amorphous InGaZnO4 with a surface OH density of 6.9 nm⁻², Cl atom (bonded to Zn, and to Zn of the surface) of intact adsorbed ZnCl2, areal coverage of 0.86 per square nanometer by PBEsol ΔSCF on r²SCAN+rVV10 geometries (remark: not checked against measurements; one small patch, and a learned potential made the glass; the surface is metastable, as it has a lower form; a bond of the surface opens) → Cl 2p3/2 core-level shift with respect to Zn-bound Cl in gaseous ZnCl2 -2.26 eV
Mo/Mo(110), single adatom at a close-packed step with alternating Mo and In edge atoms by transition-state theory on r²SCAN+rVV10 (remark: this method missed its lab check on barriers; the adatom is metastable, as it's lower once it enters or rearranges the surface; the slab's magnetism may be an artefact; the added element's arrangement is assumed) → single-path rate of terrace migration by hopping at 25 °C 320 s⁻¹, single-path rate of terrace migration by hopping at 100 °C 29000 s⁻¹, single-path rate of terrace migration by hopping at 250 °C 5e+06 s⁻¹, single-path rate of terrace migration by hopping at 400 °C 8.7e+07 s⁻¹
F/diamond(100), coverage 19.8 F nm⁻², adsorbed on the clean 2×1 reconstruction with symmetric dimers, removal of one surface atom as CF2(g), A = 1.01 nm² per surface cell by HSE06//r²SCAN+rVV10 (remark: not checked against measurements; a rebuilt layer, which a real surface needn't reach; an upper bound; r2SCAN+rVV10's magnetism here may be an artefact; this coverage is unstable against its neighbours, or a lower structure was missed) → E_rem, lowest value among the sites found, any ligands sourced from the surface 0.84 eV
beta-Si3N4 (#176), rhenium at the silicon position (Re_Si), total spin moment of 1 μB in the +2 charge state and 2 μB in the +1 charge state by HSE06 hybrid DFT (remark: such values missed their lab check) → E_rel (q = +2, from the q = +1 geometry) 0.78 eV, Huang-Rhys parameter for charge state +2, from the relaxed geometry of charge state +1 19, effective harmonic phonon energy of the q = +2 potential energy curve in the +2/+1 configuration coordinate diagram 33 meV, E_rel (q = +1, from the q = +2 geometry) 0.80 eV, Huang-Rhys parameter for charge state +1, from the relaxed geometry of charge state +2 19, effective harmonic phonon energy of the q = +1 potential energy curve in the +2/+1 configuration coordinate diagram 34 meV